Simulation summary

Cd3Zn3Se3Te2S in Cm, #8
functional: PBEsol
average distance from Te to its 4 nearest neighbors: 2.675 Å
average distance from S to its 4 nearest neighbors: 2.411 Å